V<sub>2</sub>HfO<sub>6</sub> (C2/m), (001) facet, on: cation, u: V 3 by r2SCAN+U with 3 eV on V => E<sub>ad</sub> of NH<sub>3</sub> on a metal(loid) cation -0.92 eV
orthorhombic CrBiO<sub>3</sub>, (100) facet by r2SCAN+U => E<sub>ad</sub> of NH<sub>3</sub> on a metal(loid) cation -1.21 eV
V<sub>3</sub>GaO<sub>9</sub> (C2/c), (100) facet by r2SCAN+U => E<sub>ad</sub> of NH<sub>3</sub> on a metal(loid) cation -1.83 eV
TiMnBa<sub>2</sub>O<sub>6</sub> (R-3m), (01-12) facet, on: cation by r2SCAN+U => E<sub>ad</sub> of NH<sub>3</sub> on a metal(loid) cation -1.06 eV
Ti<sub>2</sub>FeO<sub>5</sub> (Cmcm), (110) facet by r2SCAN+U => E<sub>ad</sub> of NH<sub>3</sub> on a metal(loid) cation -1.08 eV
Y<sub>3</sub>RbO<sub>5</sub> (Pnma), (001) facet, on: cation by DFT-r2SCAN (remark: with the NH3 split) => E<sub>ad</sub> of NH<sub>3</sub> on a metal(loid) cation -0.87 eV